Simulation summary

Ba3SrPb2S8 (space group C2) by PET-OMat-S (machine-learned potential) => bulk modulus 27 GPa
Fr2LiScBr2Cl4 (space group I4/mmm, #139) by r2SCAN+SOC (remark: doubtful) => electron effective mass 2.94 electron masses